[HSE06 hybrid DFT] SnGe₂Si₅ (space group P3m1), cobalt replacing silicon (site 4 of 10), on 1 of 30 sublattice sites: D(E) averaged from about 0.4 eV below to about 0.4 eV above E_F = 0.102 states/eV per atom